DFT results

Compound, System, Theory, Remark, "Initial-state Mo 3d binding-energy shift caused by the defect (one atom 2.0 Å from the defect's centre, the lower in value of 2 sorts there) [eV]", "Initial-state Mo 3d binding-energy shift caused by the defect (one atom 2.0 Å from the defect's centre, the higher in value of 2 sorts there) [eV]", "Initial-state Mo 3d binding-energy shift caused by the defect (one atom 2.1 Å from the defect's centre, the lower in value of 2 sorts there) [eV]", "Initial-state Mo 3d binding-energy shift caused by the defect (one atom 2.1 Å from the defect's centre, the higher in value of 2 sorts there) [eV]", Initial-state Mo 3d binding-energy shift caused by the defect (one atom 2.5 Å from the defect's centre) [eV], Initial-state O 1s binding-energy shift caused by the defect (one atom 3.6 Å from the defect's centre) [eV]
Mo(110)/a-SiO2/Mo(110) (+1.8 O/nm²), "interstitial C (0.3 Å outside the electrode's outer plane; nearest its centre are C at 0.0 Å, Mo at 2.0 Å and Mo at 2.0 Å) in a stack", PBEsol on r2SCAN geometries, "atoms' shifts narrowly missed their lab check; one small model of the interface; the stack has a lower, rebuilt form", -0.21, 0.19, 0.05, 0.21, 0.05, -0.02